{"formula": "Si-site C at the junction of amorphous Ti0.50Si0.50 with Si (sample no. 4, layer 1, site no. 3, local environment: 2 Ti, 3 Si)", "xc": "r2SCAN (VASP, relaxed, k points: 4)", "bulk-to-site segregation energy [eV]": -0.69, "change in electron Schottky barrier height [eV]": -0.008, "added volume ΔV from the dopant [Å3]": -19.7}
{"formula": "Sb for Ge in plane 4 (site 1, with 4 Ge as neighbours) at a contact of amorphous Ti0.50Ge0.50 on Ge, sample 1", "xc": "r2SCAN (VASP, relaxed, k points: 4, spin orbit: False)", "bulk-to-site segregation energy [eV]": -0.32, "change in electron Schottky barrier height [eV]": -0.550, "added volume ΔV from the dopant [Å3]": 9.12}
{"formula": "Σ27(552) grain boundary in Mo with S at interstitial site 1", "xc": "r2SCAN (our DFT code, on a learned potential's structure, grain ang: 16, mesh ang: 32, relaxed ang: 11)", "grain boundary segregation energy per defect [eV]": -2.60, "γGB [J/m²]": 1.07}
{"formula": "Ru (10-11) grain boundary with substitutional S at the loose site", "xc": "LDA (VASP, on a learned potential's structure, mesh ang: 32)", "grain boundary segregation energy per defect [eV]": -0.46, "γGB [J/m²]": 0.0800}